First-principles data

* cubic CuMn4AlSe8 (F-43m): DFT-r2SCAN unscreened plasma frequency 2.37 eV, rms Fermi velocity ⟨v_F²⟩^(1/2) 3.40 ×10⁵ m/s, figure of merit ρ0λ 32.8 ×10⁻¹⁶ Ω m², transport spin polarization Pt 100 %
* tetragonal Ta3Ni4 (I4/mmm): DFT-r2SCAN unscreened plasma frequency 4.04 eV, rms Fermi velocity ⟨v_F²⟩^(1/2) 4.25 ×10⁵ m/s, figure of merit ρ0λ 13.2 ×10⁻¹⁶ Ω m², minimum plasma frequency 2.63 eV, maximum plasma frequency 4.58 eV, ρλ product along the best axis 10.5 ×10⁻¹⁶ Ω m²
* monoclinic Y2Mn4Cu3C3 (C2/c): DFT-r2SCAN unscreened plasma frequency 1.95 eV, rms Fermi velocity ⟨v_F²⟩^(1/2) 1.90 ×10⁵ m/s, figure of merit ρ0λ 26.3 ×10⁻¹⁶ Ω m², minimum plasma frequency 1.05 eV, maximum plasma frequency 2.32 eV, ρλ product along the best axis 19.5 ×10⁻¹⁶ Ω m²
* La2Rh4AgSb3 (P-4m2): DFT-r2SCAN unscreened plasma frequency 3.04 eV, rms Fermi velocity ⟨v_F²⟩^(1/2) 4.32 ×10⁵ m/s, figure of merit ρ0λ 24.9 ×10⁻¹⁶ Ω m², minimum plasma frequency 2.41 eV, maximum plasma frequency 3.31 eV, ρλ product along the best axis 20.1 ×10⁻¹⁶ Ω m²
* tetragonal Ti3Ir4In (P4/mmm): DFT-r2SCAN unscreened plasma frequency 4.17 eV, rms Fermi velocity ⟨v_F²⟩^(1/2) 4.69 ×10⁵ m/s, figure of merit ρ0λ 14.0 ×10⁻¹⁶ Ω m², minimum plasma frequency 2.85 eV, maximum plasma frequency 6.00 eV, ρλ product along the best axis 7.47 ×10⁻¹⁶ Ω m²
* SrPtSb (P-6m2): r2SCAN+rVV10 unscreened plasma frequency 4.86 eV, rms Fermi velocity ⟨v_F²⟩^(1/2) 7.39 ×10⁵ m/s, figure of merit ρ0λ 16.2 ×10⁻¹⁶ Ω m², minimum plasma frequency 3.01 eV, maximum plasma frequency 5.56 eV, ρλ product along the best axis 13.5 ×10⁻¹⁶ Ω m²
* orthorhombic ScZr2N2 (Immm): DFT-r2SCAN unscreened plasma frequency 4.30 eV, rms Fermi velocity ⟨v_F²⟩^(1/2) 4.15 ×10⁵ m/s, figure of merit ρ0λ 12.7 ×10⁻¹⁶ Ω m², minimum plasma frequency 3.93 eV, maximum plasma frequency 4.88 eV, ρλ product along the best axis 11.4 ×10⁻¹⁶ Ω m²
* rhombohedral La8Sb3Te4Se (R-3m): r2SCAN+rVV10 unscreened plasma frequency 3.27 eV, rms Fermi velocity ⟨v_F²⟩^(1/2) 5.26 ×10⁵ m/s, figure of merit ρ0λ 25.5 ×10⁻¹⁶ Ω m², minimum plasma frequency 3.14 eV, maximum plasma frequency 3.34 eV, ρλ product along the best axis 24.6 ×10⁻¹⁶ Ω m²
* tetragonal EuScGe (I4/mmm): DFT-r2SCAN unscreened plasma frequency 0.36 eV, rms Fermi velocity ⟨v_F²⟩^(1/2) 0.85 ×10⁵ m/s, figure of merit ρ0λ 394 ×10⁻¹⁶ Ω m², minimum plasma frequency 0.15 eV, maximum plasma frequency 0.42 eV, ρλ product along the best axis 284 ×10⁻¹⁶ Ω m²
* trigonal AgPdV2S4 (P-3m1): DFT-r2SCAN unscreened plasma frequency 1.89 eV, rms Fermi velocity ⟨v_F²⟩^(1/2) 2.28 ×10⁵ m/s, figure of merit ρ0λ 35.4 ×10⁻¹⁶ Ω m², minimum plasma frequency 0.73 eV, maximum plasma frequency 2.25 eV, ρλ product along the best axis 25.5 ×10⁻¹⁶ Ω m²
* hexagonal La6FeIn2 (P-62m): DFT-r2SCAN unscreened plasma frequency 1.58 eV, rms Fermi velocity ⟨v_F²⟩^(1/2) 2.25 ×10⁵ m/s, figure of merit ρ0λ 48.2 ×10⁻¹⁶ Ω m², minimum plasma frequency 1.15 eV, maximum plasma frequency 2.20 eV, ρλ product along the best axis 27.2 ×10⁻¹⁶ Ω m²
* tetragonal MgZrBi (P4/nmm): DFT-r2SCAN unscreened plasma frequency 2.89 eV, rms Fermi velocity ⟨v_F²⟩^(1/2) 5.75 ×10⁵ m/s, figure of merit ρ0λ 34.5 ×10⁻¹⁶ Ω m², minimum plasma frequency 0.66 eV, maximum plasma frequency 3.50 eV, ρλ product along the best axis 23.5 ×10⁻¹⁶ Ω m²
* rhombohedral ZnInP (R-3m): DFT-r2SCAN unscreened plasma frequency 3.76 eV, rms Fermi velocity ⟨v_F²⟩^(1/2) 7.55 ×10⁵ m/s, figure of merit ρ0λ 27.9 ×10⁻¹⁶ Ω m², minimum plasma frequency 3.01 eV, maximum plasma frequency 4.08 eV, ρλ product along the best axis 24.2 ×10⁻¹⁶ Ω m²
* tetragonal BaMgPdGe2 (I-4m2): DFT-r2SCAN unscreened plasma frequency 4.35 eV, rms Fermi velocity ⟨v_F²⟩^(1/2) 6.55 ×10⁵ m/s, figure of merit ρ0λ 17.5 ×10⁻¹⁶ Ω m², minimum plasma frequency 4.25 eV, maximum plasma frequency 4.55 eV, ρλ product along the best axis 16.4 ×10⁻¹⁶ Ω m²
* orthorhombic Hf2MnCo6 (Fmmm): DFT-r2SCAN unscreened plasma frequency 3.37 eV, rms Fermi velocity ⟨v_F²⟩^(1/2) 3.01 ×10⁵ m/s, figure of merit ρ0λ 16.3 ×10⁻¹⁶ Ω m², minimum plasma frequency 2.20 eV, maximum plasma frequency 3.92 eV, ρλ product along the best axis 13.4 ×10⁻¹⁶ Ω m²
* Pd3SbO8 (R-3m): DFT-r2SCAN unscreened plasma frequency 1.63 eV, rms Fermi velocity ⟨v_F²⟩^(1/2) 2.22 ×10⁵ m/s, figure of merit ρ0λ 43.8 ×10⁻¹⁶ Ω m², minimum plasma frequency 1.29 eV, maximum plasma frequency 2.16 eV, ρλ product along the best axis 26.7 ×10⁻¹⁶ Ω m²
* orthorhombic NdNi12B6 (Cmc2_1): DFT-r2SCAN unscreened plasma frequency 2.39 eV, rms Fermi velocity ⟨v_F²⟩^(1/2) 2.16 ×10⁵ m/s, figure of merit ρ0λ 20.8 ×10⁻¹⁶ Ω m², minimum plasma frequency 1.51 eV, maximum plasma frequency 3.08 eV, ρλ product along the best axis 14.1 ×10⁻¹⁶ Ω m²
* tetragonal Y2Rh3PdGa4 (P-4m2): DFT-r2SCAN unscreened plasma frequency 4.46 eV, rms Fermi velocity ⟨v_F²⟩^(1/2) 5.23 ×10⁵ m/s, figure of merit ρ0λ 13.7 ×10⁻¹⁶ Ω m², minimum plasma frequency 3.60 eV, maximum plasma frequency 4.83 eV, ρλ product along the best axis 11.1 ×10⁻¹⁶ Ω m²
* tetragonal V4Fe3Ru (P4/mmm): DFT-r2SCAN unscreened plasma frequency 4.09 eV, rms Fermi velocity ⟨v_F²⟩^(1/2) 3.03 ×10⁵ m/s, figure of merit ρ0λ 9.46 ×10⁻¹⁶ Ω m², minimum plasma frequency 4.02 eV, maximum plasma frequency 4.23 eV, ρλ product along the best axis 8.86 ×10⁻¹⁶ Ω m²
* rhombohedral NiPtTe2 (R3m): r2SCAN+rVV10 unscreened plasma frequency 5.66 eV, rms Fermi velocity ⟨v_F²⟩^(1/2) 7.43 ×10⁵ m/s, figure of merit ρ0λ 11.6 ×10⁻¹⁶ Ω m², minimum plasma frequency 4.47 eV, maximum plasma frequency 6.17 eV, ρλ product along the best axis 9.79 ×10⁻¹⁶ Ω m²
* Mg2Cu3 (Cmce): DFT-r2SCAN unscreened plasma frequency 6.69 eV, rms Fermi velocity ⟨v_F²⟩^(1/2) 8.58 ×10⁵ m/s, figure of merit ρ0λ 9.93 ×10⁻¹⁶ Ω m², minimum plasma frequency 5.74 eV, maximum plasma frequency 7.75 eV, ρλ product along the best axis 7.83 ×10⁻¹⁶ Ω m²
* La2MgPt4Zn3 (P-4m2): DFT-r2SCAN unscreened plasma frequency 4.34 eV, rms Fermi velocity ⟨v_F²⟩^(1/2) 5.84 ×10⁵ m/s, figure of merit ρ0λ 15.7 ×10⁻¹⁶ Ω m², minimum plasma frequency 4.26 eV, maximum plasma frequency 4.38 eV, ρλ product along the best axis 15.2 ×10⁻¹⁶ Ω m²
* trigonal MgRuIrO6 (P-31c): DFT-r2SCAN unscreened plasma frequency 1.67 eV, rms Fermi velocity ⟨v_F²⟩^(1/2) 1.62 ×10⁵ m/s, figure of merit ρ0λ 30.6 ×10⁻¹⁶ Ω m², minimum plasma frequency 1.51 eV, maximum plasma frequency 1.96 eV, ρλ product along the best axis 22.9 ×10⁻¹⁶ Ω m²
* tetragonal BaLaB12 (P4/mmm): DFT-r2SCAN unscreened plasma frequency 4.10 eV, rms Fermi velocity ⟨v_F²⟩^(1/2) 9.22 ×10⁵ m/s, figure of merit ρ0λ 27.3 ×10⁻¹⁶ Ω m², minimum plasma frequency 3.61 eV, maximum plasma frequency 4.33 eV, ρλ product along the best axis 24.7 ×10⁻¹⁶ Ω m²